{"formula": "tetragonal Se₄V₅", "sg": "I4/m", "case": "Si_V (12-fold site), with 20% silicon", "xc": "DFT-r2SCAN", "average DOS within approximately ±0.4 eV of the Fermi level [states/eV per atom]": 0.601}
{"formula": "Zr3Cu4Si4", "sg": "C2/m", "xc": "WC", "average DOS within approximately ±0.4 eV of the Fermi level [states/eV per atom]": 0.423}
{"formula": "A15 Nb₃Pt", "sg": "Pm-3n", "xc": "DFT-HSE06", "average DOS within approximately ±0.4 eV of the Fermi level [states/eV per atom]": 0.866}
{"formula": "MgZn2-type Ni₂U", "xc": "DFT-PBEsol", "remark": "doubtful", "average DOS within approximately ±0.4 eV of the Fermi level [states/eV per atom]": 1.782}
{"formula": "tetragonal InMg₂NbRh₄", "sg": "P4/mmm", "case": "Ge_In, 1 in every 4 substituted", "xc": "WC", "average DOS within approximately ±0.4 eV of the Fermi level [states/eV per atom]": 0.411}
{"formula": "monoclinic Ag₂Al₆Ga", "sg": "C2/m", "case": "Ga_Al⁰ (next to 4 Ag, 7 Al and 1 Ga), 27-atom simulation cell", "xc": "DFT-HSE06", "average DOS within approximately ±0.4 eV of the Fermi level [states/eV per atom]": 0.351}
{"formula": "orthorhombic ordered Hf₀.₅Ti₀.₅Pd₂", "sg": "Cmmm", "xc": "DFT (LDA)", "average DOS within approximately ±0.4 eV of the Fermi level [states/eV per atom]": 0.607, "mixing enthalpy with respect to I4/mmm TiPd₂ and I4/mmm HfPd₂ [meV atom⁻¹]": 12.07}
{"formula": "cubic AuInNi₄", "sg": "F-43m", "case": "Vac_In⁰, 24-atom simulation cell", "xc": "DFT-r2SCAN", "remark": "not the ground state; doubtful", "average DOS within approximately ±0.4 eV of the Fermi level [states/eV per atom]": 1.104}
{"formula": "TaNb2Mo3", "sg": "Cmmm", "case": "Hf substituting for Mo (next to 4 Mo and 4 Nb), 1 in 12", "xc": "r2SCAN+rVV10", "average DOS within approximately ±0.4 eV of the Fermi level [states/eV per atom]": 0.822}
{"formula": "monoclinic MoN₃Zr₂", "sg": "C2/m", "xc": "BEEF-vdW", "average DOS within approximately ±0.4 eV of the Fermi level [states/eV per atom]": 0.329}
{"formula": "rhombohedral MoNi₂Si₃", "sg": "R3m", "case": "As_Si (site 2 of 3), 1 in every 12 substituted", "xc": "DFT-PBEsol", "average DOS within approximately ±0.4 eV of the Fermi level [states/eV per atom]": 0.504}
{"formula": "orthorhombic Ba₂CuSn₃", "sg": "Fmmm", "xc": "DFT-r2SCAN", "average DOS within approximately ±0.4 eV of the Fermi level [states/eV per atom]": 0.341}
{"formula": "CoO₂Pd delafossite", "case": "Rh_Pd, with 25% rhodium", "xc": "HISS", "average DOS within approximately ±0.4 eV of the Fermi level [states/eV per atom]": 0.103}
{"formula": "monoclinic CaP₄Y₂Zr", "sg": "P2/m", "case": "Sc_Zr, 1 in every 4 substituted", "xc": "MS-B86bl", "average DOS within approximately ±0.4 eV of the Fermi level [states/eV per atom]": 0.193}
{"formula": "tetragonal Si₂TaZr₂", "sg": "P4/mbm", "case": "Bi_Si, with 25% bismuth", "xc": "DFT (LDA)", "remark": "doubtful: the average over energy may be far from the value at the Fermi level itself, and can even change the other way", "average DOS within approximately ±0.4 eV of the Fermi level [states/eV per atom]": 0.465}
{"formula": "1T-Te₂Ti", "case": "Ge_Ti, with 11.1% germanium", "xc": "r2SCAN+rVV10", "average DOS within approximately ±0.4 eV of the Fermi level [states/eV per atom]": 0.414}
{"formula": "NbMoSSe3", "sg": "Pmm2", "xc": "DFT (LDA)", "average DOS within approximately ±0.4 eV of the Fermi level [states/eV per atom]": 0.520}
{"formula": "orthorhombic Cu₂O₅Sr₃", "sg": "Immm", "case": "N_O (site 2 of 3), 1 in every 25 substituted", "xc": "DFT-PBEsol", "average DOS within approximately ±0.4 eV of the Fermi level [states/eV per atom]": 0.251}
{"formula": "MgZrRh", "sg": "Pnma", "case": "Ir substituting for Rh, 1 in 8", "xc": "DFT-r2SCAN", "average DOS within approximately ±0.4 eV of the Fermi level [states/eV per atom]": 0.573}
{"formula": "hexagonal AlB₂", "sg": "P6/mmm", "case": "Si_Al, 1 in every 8 substituted", "xc": "DFT-HSE06", "average DOS within approximately ±0.4 eV of the Fermi level [states/eV per atom]": 0.112}
{"formula": "rhombohedral Au₆Sr₂Zn₃", "sg": "R-3c", "case": "Vac_Zn⁰, 44-atom simulation cell", "xc": "vdW-DF-C09", "average DOS within approximately ±0.4 eV of the Fermi level [states/eV per atom]": 0.339}
{"formula": "rhombohedral Ag₃BiCa₄", "sg": "R-3m", "case": "Vac_Ca⁰ (next to 7 Ag, 1 Bi and 6 Ca), 32-atom simulation cell", "xc": "DFT-PBEsol", "average DOS within approximately ±0.4 eV of the Fermi level [states/eV per atom]": 0.478}
{"formula": "monoclinic Hf₄N₅Sc", "sg": "C2/m", "xc": "DFT-r2SCAN", "average DOS within approximately ±0.4 eV of the Fermi level [states/eV per atom]": 0.257}
{"formula": "hexagonal CaFe₂Ni₃", "sg": "P6/mmm", "case": "Caᵢ⁰, 36-atom simulation cell", "xc": "BEEF-vdW", "average DOS within approximately ±0.4 eV of the Fermi level [states/eV per atom]": 0.807, "near-EF spin polarization [%]": -61.37, "total spin moment per cell [Bohr magnetons]": 41.19, "maximum spin magnetic moment on a single atom [Bohr magnetons]": 2.748}
{"formula": "tetragonal GaGe₂Sb", "sg": "I-42d", "case": "Sb_Ga⁰, 32-atom simulation cell", "xc": "HSEsol", "average DOS within approximately ±0.4 eV of the Fermi level [states/eV per atom]": 0.248}
{"formula": "cubic AlNiPdRh", "sg": "F-43m", "case": "Cu_Ni, 1 in every 8 substituted", "xc": "DFT-r2SCAN", "average DOS within approximately ±0.4 eV of the Fermi level [states/eV per atom]": 0.637, "near-EF spin polarization [%]": -61.16, "total spin moment per cell [Bohr magnetons]": 7.397, "maximum spin magnetic moment on a single atom [Bohr magnetons]": 0.923}
{"formula": "Yb3Si5", "sg": "P31m", "case": "In substituting for Si (3-fold site), 1 in 15", "xc": "DFT-PBEsol", "remark": "doubtful", "average DOS within approximately ±0.4 eV of the Fermi level [states/eV per atom]": 3.228}
{"formula": "D019 Ti3In", "sg": "P63/mmc", "case": "Ca substituting for In, 1 in 6", "xc": "HSE03", "average DOS within approximately ±0.4 eV of the Fermi level [states/eV per atom]": 0.861}
{"formula": "V6RuPd", "sg": "Pm-3", "case": "neutral Pd-on-Ru antisite, 32-atom cell", "xc": "DFT-PBEsol", "average DOS within approximately ±0.4 eV of the Fermi level [states/eV per atom]": 1.035}
{"formula": "monoclinic Au₁₂Ba", "sg": "C2/m", "case": "Vac_Au⁰ (site 4 of 6), 26-atom simulation cell", "xc": "PBEsol+D3", "average DOS within approximately ±0.4 eV of the Fermi level [states/eV per atom]": 0.235}
{"formula": "CGaTi₂ MAX phase", "case": "Sc_Ti, 1 in every 16 substituted", "xc": "DFT (LDA)", "average DOS within approximately ±0.4 eV of the Fermi level [states/eV per atom]": 0.427}
{"formula": "hexagonal AlC₂SnTi₄", "sg": "P-6m2", "case": "Vac_Al⁰, 32-atom simulation cell", "xc": "OFR2", "average DOS within approximately ±0.4 eV of the Fermi level [states/eV per atom]": 0.529}